I4/mmm TiAl3(001) on I-42d SiO2(001) by r2SCAN+rVV10 with HSE06 band edges (remark: this method failed a lab check: a barrier's change between two metals on one substrate) → Schottky barrier to the conduction band 2.95 eV, Schottky barrier to the valence band 4.87 eV
Ar(110) (Fm-3m)/BaMgF4(010) (Cmc21) by r2SCAN+rVV10 → interface separation energy 0.120 J/m^2, smallest cross-interface atomic separation 3.29 angstrom, interface dipole -0.101 eV
P63/mmc Zr(0001) on Pm-3m SrZrO3(100), fit 3 by r2SCAN+rVV10 → smallest cross-interface atomic separation 2.10 angstrom, interface dipole 1.93 eV
ThSe(100) (Fm-3m)/KNbO3(100) (Amm2) by r2SCAN+rVV10 → smallest cross-interface atomic separation 2.11 angstrom, interface dipole 0.871 eV
TiRu(110) (Pm-3m)/CuInTe2(110) (I-42d) by r2SCAN+rVV10 (remark: this method failed a lab check: work of separation) → interface separation energy 2.10 J/m^2
Ag2BaSnS4(010) (I222)/GaAs(111)B (F-43m) by r2SCAN+rVV10 → interface separation energy 0.628 J/m^2, smallest cross-interface atomic separation 2.25 angstrom, interface dipole -0.252 eV
Au(111) (Fm-3m)/MgB7(001) (Imma) by r2SCAN+rVV10 (remark: this method failed a lab check: work of separation) → interface separation energy 3.08 J/m^2
ZnAl2Te4(100) (I-4)/InP(100) (F-43m) by r2SCAN+rVV10 → interface separation energy 0.746 J/m^2, smallest cross-interface atomic separation 2.27 angstrom, interface dipole 0.199 eV
TaN(100) (Fm-3m)/Ga2Se3(010) (Cc) by r2SCAN+rVV10 (remark: this method failed a lab check: work of separation) → interface separation energy 1.27 J/m^2
Pt(111) (Fm-3m)/SiO2(101) (I-42d) by r2SCAN+rVV10 → smallest cross-interface atomic separation 2.12 angstrom
Pd(111) (Fm-3m)/BaGeO3(001) (P212121) by r2SCAN+rVV10 (remark: this method failed a lab check: work of separation) → interface separation energy 0.983 J/m^2
β-Sr2SiO4 by r2SCAN meta-GGA → net spin moment 0.00 Bohr magnetons per atom
GdAlO3(100) (Pnma)/Gd2O3(110) (Ia-3) junction, lattice match 2 by r2SCAN+rVV10 with HSE06 band edges (remark: 4f levels left out) → valence band discontinuity ΔEv (positive if higher in the film) -0.478 eV, conduction band discontinuity ΔEc (positive if higher in the film) 0.967 eV
SrZn2P2(0001) (P-3m1)/Ba2ZnN2(101) (I4/mmm) by r2SCAN+rVV10 → interface separation energy 0.956 J/m^2, smallest cross-interface atomic separation 2.04 angstrom, interface dipole 3.47 eV
junction between In0.5Al0.25Ga0.25As0.6875P0.3125 and In0.25Ga0.75As0.1875P0.8125, strained to In0.25Al0.75As (001) by HSE06 + spin-orbit coupling → conduction band discontinuity ΔEc (positive if higher in the second layer) 0.162 eV, valence band discontinuity ΔEv (positive if higher in the first layer) -0.0407 eV, calculated Eg(first layer) 1.38 eV, calculated Eg(second layer) 1.50 eV
P63/mmc BN(0001) on I-42d CuGaS2(101) by r2SCAN+rVV10 with HSE06 band edges → valence band discontinuity ΔEv (positive if higher in the film) -0.686 eV, conduction band discontinuity ΔEc (positive if higher in the film) 2.65 eV
TiN(100) (Fm-3m)/Ca3BiN(100) (Pm-3m) by r2SCAN+rVV10 → smallest cross-interface atomic separation 1.85 angstrom, interface dipole 1.13 eV
P63/mcm Mn5Ge3(0001) on R-3m RbErO2(0001) by r2SCAN+rVV10 with HSE06 band edges (remark: this method failed a lab check: a barrier's change between two metals on one substrate; 4f levels left out) → Schottky barrier to the conduction band 2.44 eV, Schottky barrier to the valence band 2.65 eV
CoSi2(111) (Fm-3m)/Ti3Al(0001) (P63/mmc) by r2SCAN+rVV10 → interface separation energy 4.00 J/m^2, smallest cross-interface atomic separation 2.39 angstrom, contact potential difference Φ(film) − Φ(substrate) 0.875 eV
RuAl(110) in contact with tetragonal zirconia-structured ZrO2(101) by r2SCAN+rVV10 with HSE06 band edges → Schottky barrier to the conduction band 1.81 eV
HfFeAl (Amm2) by r2SCAN meta-GGA → bulk modulus B0 135 GPa
junction between Al0.0625Ga0.9375Sb and In0.125Al0.75Ga0.125Sb, strained to Al0.0625Ga0.9375Sb (110) by HSE06 + spin-orbit coupling → conduction band discontinuity ΔEc (positive if higher in the second layer) 0.391 eV, valence band discontinuity ΔEv (positive if higher in the first layer) 0.218 eV, calculated Eg(first layer) 0.631 eV, calculated Eg(second layer) 1.24 eV
BaZnF4(010) (Cmc21)/Mg2GeO4(110) (Fd-3m) junction by r2SCAN+rVV10 with HSE06 band edges → valence band discontinuity ΔEv (positive if higher in the film) -1.09 eV, conduction band discontinuity ΔEc (positive if higher in the film) 0.825 eV
SiC(110) (F-43m)/RuAl2(111) (Fddd) junction by r2SCAN+rVV10 with HSE06 band edges → valence band discontinuity ΔEv (positive if higher in the film) -1.76 eV, conduction band discontinuity ΔEc (positive if higher in the film) -0.132 eV